| Formula | Space group | System | Functional | Remark | Result | lab value |
|---|---|---|---|---|---|---|
| r-boron nitride | - | free-standing 2D crystal, layer number N = 1 | DFT (PBE) | - | ionization potential 5.82 eV | - |
| indium gallium antimonide In2GaSb3 | No. 156 | (11-20) face, 4.5 Å slab | AM05 | - | calculated smallest direct gap 1.424 eV | - |
| (1 0 0) Nb2CN surface | No. 44 | 6.0 Å slab | DFT (PBE) | - | mean distance to the nearest neighbour 2.114 Å; distance between the film's outermost nuclei 4.273 Å; shortest distance between two atoms 2.026 Å | - |
| zirconium chromium nitride ZrCr2N3 | No. 69 | neutral Zr vacancy (V_Zr), 24-atom simulation cell | DFT (PBEsol) | - | density of states within about 0.4 eV of the Fermi level 0.331 states/eV per atom; net spin moment of the cell 0.010 μB; largest spin moment on one atom 2.028 μB | - |
| (1 0 0) TiAl3-type TaPd3 surface | - | 3.9 Å slab | DFT (PBE) | - | surface energy 1.95 J/m2 | - |
| spinel cadmium indate | No. 227 | - | DFT (PBEsol) | - | electron effective mass 0.14 m_e | - |
| GaAl2N3 | Cm | Hg substituting for Al (site 4 of 4), 1 in 12 | DFT (PBEsol) | - | substitution energy 7.09 eV | - |
| In-Al compound In2Al5 | No. 166 | (11-20) face, 4.6 Å slab | MACE-MPA-0 (machine-learned potential) | - | surface energy 0.57 J/m2 | - |
| ordered Hf0.25Ti0.75N | No. 65 | substitutional O impurity at the N site (O_N) (next to 1 Hf and 5 Ti), O doping level: 25% | r2SCAN meta-GGA | - | density of states within about 0.4 eV of the Fermi level 0.362 states/eV per atom | - |
| Cd2MgSeTe2 | No. 156 | - | HSE06@PBE | - | calculated band gap 1.15 eV | - |
| tungsten molybdenum sulfide W2MoS6 | No. 8 | free-standing 2D crystal, 2-layer | rVV10 | - | cleavage energy 0.47 J/m2 | - |
| γ-brass Au5Cd8 | - | - | r2SCAN meta-GGA | - | lattice constant a 10.00 Å | a = 9.998 Å (gamma-brass type (D8_2)) |
| ordered Si0.375Ge0.625 | No. 156 | substitutional P impurity at the Ge site (P_Ge) (site 3 of 5), P doping level: 5% | HSE06 hybrid DFT | doubtful: the step to a band edge, which was taken from another method's bands, may not hold here | calculated gap between filled and empty levels 0.000 eV | - |
| Si5C3 | No. 215 | neutral native Si interstitial (Si_i), C-rich case, periodic cell with 32 atoms | r2SCAN meta-GGA | - | formation energy 3.05 eV | - |
| Rh3Al | P63/mmc | - | BLYP | doubtful: it includes the strain energy of another functional's geometry | formation energy -0.44 eV/atom | - |
| TiS2 (titanium(IV) sulfide) | No. 29 | (1 0 0) face, 12.2 Å slab | DFT (PBE) | - | surface energy 0.65 J/m2 | - |
| Be3CdS2Te2 | R3m | (11-20) surface, 3.9 Å film | DFT (PBE) | - | surface energy 0.19 J/m2 | - |
| ordered Ge1.5Si1.5N4 | No. 44 | - | DFT (PBEsol) | - | formation energy -0.63 eV/atom | - |
| tantalum niobium germanide Ta2NbGe6 | No. 21 | (0 0 1) face, 6.8 Å slab | DFT (PBE) | - | calculated band gap 0.00 eV | - |
| (11-20) ScAlCTe surface | No. 160 | 11.4 Å slab | DFT (PBE) | - | ionization potential 4.38 eV | - |
| GeBiSbSe4 | R3m | sheet, 1 layer | rev-vdW-DF2 | doubtful: the gap is so narrow that the bands may be crossed or inverted | calculated smallest direct gap 0.411 eV | - |
| SnC (tin carbide) | No. 186 | neutral C vacancy (V_C) (site 1 of 2), 32-atom simulation cell | DFT (PBEsol) | - | mean outward shift of the defect site's first shell of neighbours -0.064 Å; largest shift of a host atom 0.108 Å | - |
| lithium silver fluoride Li2AgF6 | No. 136 | (1 0 0) face, 7.1 Å slab | DFT (PBEsol) | - | calculated band gap 0.00 eV | - |
| InGaNSb | No. 160 | - | DFT (PBE) | doubtful | mean Fermi velocity 4.555 10⁵ m/s | - |